First-principles data

Mo2CuAl5 [P4/mmm] | r²SCAN | mass per unit volume: 5.60 g/cm^3 | decomposition energy ΔE<sub>d</sub> (compound minus competing phases): 50 meV/atom | cohesion energy: 4.45 eV atom⁻¹ | total density of states (TDOS) at E<sub>F</sub>: 0.10 per eV per atom
orthorhombic SnSc<sub>5</sub> [Cmcm] | r²SCAN | mass per unit volume: 4.04 g/cm^3 | decomposition energy ΔE<sub>d</sub> (compound minus competing phases): 31 meV/atom | cohesion energy: 4.21 eV atom⁻¹ | total density of states (TDOS) at E<sub>F</sub>: 0.99 per eV per atom
DySbTe2Se [R3m] | r2SCAN+rVV10 | mass per unit volume: 6.55 g/cm^3 | decomposition energy ΔE<sub>d</sub> (compound minus competing phases): 37 meV/atom
orthorhombic Cu<sub>3</sub>NaO<sub>2</sub> [Ibam] | r2SCAN+U | mass per unit volume: 5.33 g/cm^3 | decomposition energy ΔE<sub>d</sub> (compound minus competing phases): 29 meV/atom